1. SrAlO(BO3) (P212121): r2SCAN calculated least direct gap 5.03 eV